DFT results

InGaSe2 (C2/m) by MACE-MPA-0+D3(BJ) (machine-learned potential) => bulk modulus B0 33 GPa